{"compound": "Zn5SeTe4", "space_group": "Imm2", "method": "PBEsol+D3(BJ)", "effective mass of electrons [m0]": 0.09}
{"compound": "monoclinic ordered Cd0.25Zn0.75S0.25Se0.75", "space_group": "Cm, no. 8", "method": "LDA", "effective mass of electrons [m0]": 0.10}
{"compound": "NaCsSeO4", "space_group": "I-4", "method": "PBEsol", "effective mass of electrons [m0]": 0.64}
{"compound": "tetragonal BaYSe2F", "space_group": "P4/mmm, no. 123", "method": "r²SCAN", "effective mass of electrons [m0]": 0.35}
{"compound": "orthorhombic aluminum vanadium oxide (AlVO4)", "space_group": "Cmcm, no. 63", "method": "PBEsol+U", "effective mass of electrons [m0]": 2.12}
{"compound": "trigonal Mg2SeI2", "space_group": "P-3m1, no. 164", "method": "rev-vdW-DF2", "effective mass of electrons [m0]": 0.37}
{"compound": "trigonal zirconium ruthenium iodide (ZrRuI6)", "space_group": "P31m, no. 157", "method": "rVV10", "effective mass of electrons [m0]": 1.20}
{"compound": "monoclinic magnesium niobium oxide (Mg2Nb2O7)", "space_group": "C2/m, no. 12", "method": "r²SCAN", "effective mass of electrons [m0]": 2.01}
{"compound": "trigonal scandium potassium telluride (ScKTe2)", "space_group": "P-3m1, no. 164", "method": "mBJ", "effective mass of electrons [m0]": 0.86}
{"compound": "CsRbTe", "space_group": "F-43m", "method": "LDA", "effective mass of electrons [m0]": 0.29}
{"compound": "orthorhombic Na3VS2Se2", "space_group": "Fmm2, no. 42", "method": "r2SCAN+rVV10", "effective mass of electrons [m0]": 1.03}
{"compound": "InGa3Al2P6", "space_group": "Pmm2", "method": "PBEsol", "remark": "doubtful", "effective mass of electrons [m0]": 0.31}
{"compound": "Ga6P3Sb2As", "space_group": "Cm", "method": "HSEsol", "effective mass of electrons [m0]": 0.22}
{"compound": "hexagonal silver gold aluminum oxide (AgAuAl2O4)", "space_group": "P-6m2, no. 187", "method": "PBEsol", "effective mass of electrons [m0]": 0.54}
{"compound": "orthorhombic ordered Mg0.75Hg0.25S0.5Se0.5", "space_group": "Pmm2, no. 25", "method": "PBEsol", "effective mass of electrons [m0]": 0.19}
{"compound": "GaAsO4", "space_group": "Cmmm", "method": "PBEsol", "effective mass of electrons [m0]": 0.21}
{"compound": "Zn3CdAt8", "space_group": "P-3m1", "method": "r2SCAN+D3(BJ)", "remark": "doubtful", "effective mass of electrons [m0]": 0.14}
{"compound": "CsRbNa2ZrTiO6", "space_group": "Amm2", "method": "PBEsol", "effective mass of electrons [m0]": 1.33}
{"compound": "K2MgGeTe4", "space_group": "I-42m", "method": "PBEsol", "effective mass of electrons [m0]": 0.32}
{"compound": "rhombohedral BaCaPI", "space_group": "R3m, no. 160", "method": "WC+SOC", "effective mass of electrons [m0]": 0.48}
{"compound": "tetragonal gold aluminum telluride (AuAlTe2)", "space_group": "I-42d, no. 122", "method": "MVS", "effective mass of electrons [m0]": 0.16}
{"compound": "monoclinic ordered Zn0.25Cd0.75Te0.75S0.25", "space_group": "Cm, no. 8", "method": "r²SCAN", "effective mass of electrons [m0]": 0.11}
{"compound": "Lu2NbPO8", "space_group": "P-42m", "method": "r²SCAN", "effective mass of electrons [m0]": 2.44}
{"compound": "Li2SnI6", "space_group": "R-3", "method": "r2SCAN+D3(BJ)", "effective mass of electrons [m0]": 1.23}